First-principles data

r²SCAN+rVV10 predicts that HBr/NiSi(010), clean surface, Pnma setting (b shortest) (coverage 0.89 per nm², reacted: split into Br (on Si) and H (on Si), 1 Br-H bond opened) (remark: not checked against measurements; the thin slab distorts; the surface is metastable, as it has a lower form; other products may be lower) has a reactive adsorption energy E_ads vs. gas-phase adsorbate (more negative = stronger binding) of -2.37 eV.
rev-vdW-DF2//r²SCAN+rVV10 gives WOCl₄/α-Al₂O₃(0001) (clean surface) (coverage 0.73 per nm², reacted: split into WOCl2 (on Al and O) and 2 × Cl (on Al), 2 W-Cl bonds opened) (remark: not checked against measurements; other products may be lower) a reactive adsorption energy E_ads vs. gas-phase adsorbate (more negative = stronger binding) of -2.99 eV.